{"compound": "BeHPO4·H2O", "space_group": "P1", "system": "(012) surface", "method": "r²SCAN+rVV10", "surface energy σ [J/m²]": 0.6}
{"compound": "hexagonal Zr₅W₂Ge₂C₆", "space_group": "P6₃/mmc", "method": "r2SCAN", "E_f [eV per atom]": -0.6}
{"compound": "tetragonal RbBa₄Nb₁₃O₂₂", "space_group": "I4mm", "method": "r2SCAN", "mass per unit volume [g/cc]": 6.65, "formation energy with respect to competing phases [meV atom⁻¹]": 20, "cohesive energy [eV per atom]": 6.57, "DOS at EF [per eV per atom]": 0.20}
{"compound": "Y3ReC6", "space_group": "P63/m", "method": "r2SCAN", "mean atomic volume [Å³/atom]": 16}